First-principles data

r2SCAN run on strontium metavanadate in Pnma, neutral v_V center, site 4c at 0.24 0.25 0.41, V-rich finished: unrelaxed formation energy = 16.46 eV, change of net moment = 1 μB